Calculated properties

compound; space group; lab value; method; remark; result
BaCuTeF; P4/nmm; band gap = 2.3 eV (298 K, bulk sample); WC; -; theoretical min. direct gap 1.081 eV
C1 Li4 S1 Sr1; P-6m2; -; PBE+D3(BJ); doubtful: it includes the strain energy of another functional's geometry; formation enthalpy -0.2 eV/atom